Calculated properties

According to PBE, orthorhombic HgBaSe<sub>2</sub> (Pmc2<sub>1</sub>, orthorhombic) has an E<sub>f</sub> of -1.18 eV/atom. According to r²SCAN, orthorhombic BePdSc (Pnma, orthorhombic) has an E<sub>f</sub> of -0.62 eV/atom. According to r²SCAN, NiZn2Ga2 (Pn-3m) has an E<sub>f</sub> of -0.07 eV/atom. According to HSE06, monoclinic HgCsSF (C2/m, monoclinic) has an E<sub>f</sub> of -1.43 eV/atom. According to PBE, orthorhombic SrSiO<sub>3</sub> (P2<sub>1</sub>2<sub>1</sub>2<sub>1</sub>, orthorhombic) has an E<sub>f</sub> of -2.96 eV/atom. Experiment gives SrSiO3 (C2/c) a formation enthalpy of -371.2 kcal/mol (single crystal, 298 K). According to r²SCAN, tetragonal Au<sub>9</sub>Ir<sub>3</sub>Li<sub>4</sub> (I4/mmm, tetragonal) has an E<sub>f</sub> of -0.17 eV/atom. According to r²SCAN, Mn2Au (C2/c) has an E<sub>f</sub> of -0.25 eV/atom. According to r²SCAN, orthorhombic Zn<sub>3</sub>Ag<sub>4</sub>Ca<sub>6</sub> (Cmmm, orthorhombic) has an E<sub>f</sub> of -0.24 eV/atom. At the r²SCAN level, BaZn2(PO4)2 (P321) shows an E<sub>f</sub> of -2.50 eV/atom. At the PBE level, hexagonal YRbTe<sub>2</sub> (P6<sub>3</sub>/mmc, hexagonal) shows an E<sub>f</sub> of -1.41 eV/atom. At the r²SCAN+rVV10 level, tetragonal Ba<sub>2</sub>RbBr<sub>5</sub> (I4/mcm, tetragonal) shows an E<sub>f</sub> of -2.38 eV/atom. According to r²SCAN, tetragonal Zn<sub>3</sub>HgTe<sub>4</sub> (P-4m2, tetragonal) has an E<sub>f</sub> of -0.47 eV/atom. At the PBE level, tetragonal Ti<sub>3</sub>HfGe (I4/mmm, tetragonal) shows an E<sub>f</sub> of -0.38 eV/atom. At the r²SCAN+U level, O'3-MnNaO<sub>2</sub> shows an E<sub>f</sub> of -2.05 eV/atom. At the r²SCAN level, Ti2TaCo6Ge3 (P-3m1) shows an E<sub>f</sub> of -0.42 eV/atom. According to r²SCAN, monoclinic Nb<sub>2</sub>ZrEu<sub>2</sub>O<sub>10</sub> (C2/c, monoclinic) has an E<sub>f</sub> of -3.26 eV/atom. At the PBE0 level, tetragonal PdNa<sub>2</sub>H<sub>4</sub> (I4/mmm, tetragonal) shows an E<sub>f</sub> of -0.34 eV/atom. At the r²SCAN level, rhombohedral Li<sub>2</sub>CsP (R-3m, rhombohedral) shows an E<sub>f</sub> of -0.65 eV/atom. At the r²SCAN level, monoclinic Pt<sub>3</sub>NaSbTe<sub>5</sub> (Cm, monoclinic) shows an E<sub>f</sub> of -0.48 eV/atom. At the PBE0 level, monoclinic BaSO<sub>3</sub> (P2<sub>1</sub>/m, monoclinic) shows an E<sub>f</sub> of -2.27 eV/atom. In experiments on BaSO3 (P21/m), the formation enthalpy is -281.9 kcal/mol (298 K). According to r²SCAN+rVV10, tetragonal MnLaSbN (P4/nmm, tetragonal) has an E<sub>f</sub> of -0.78 eV/atom. At the r²SCAN level, CrHfS3 (Pna21) shows an E<sub>f</sub> of -1.31 eV/atom. According to r²SCAN, tetragonal Os<sub>4</sub>Nb<sub>3</sub>Ta<sub>2</sub> (I4/mmm, tetragonal) has an E<sub>f</sub> of -0.24 eV/atom. At the r²SCAN level, tetragonal Ga<sub>8</sub>NiHf<sub>2</sub> (P4/mmm, tetragonal) shows an E<sub>f</sub> of -0.37 eV/atom. At the r²SCAN+U level, trigonal PdMnF<sub>6</sub> (P-31c, trigonal) shows an E<sub>f</sub> of -2.09 eV/atom. According to HSE06, orthorhombic ThCuLiSe<sub>3</sub> (Cmcm, orthorhombic) has an E<sub>f</sub> of -1.34 eV/atom. According to r²SCAN, FeAg7O2 (R-3m) has an E<sub>f</sub> of -0.43 eV/atom. According to PBE, NaCoF3 (Pnma) has an E<sub>f</sub> of -2.15 eV/atom. At the r²SCAN level, cubic InNi<sub>2</sub>Lu (Fm-3m, cubic) shows an E<sub>f</sub> of -0.41 eV/atom. According to PBE, rhombohedral Pt<sub>2</sub>Ni<sub>3</sub>Co<sub>3</sub> (R-3m, rhombohedral) has an E<sub>f</sub> of -0.06 eV/atom. According to PBE, orthorhombic SnCuCa (Pnma, orthorhombic) (nonmagnetic calculation) has an E<sub>f</sub> of -0.46 eV/atom. According to r²SCAN+U, monoclinic Mn<sub>2</sub>O<sub>4</sub>H (Pm, monoclinic) has an E<sub>f</sub> of -1.72 eV/atom.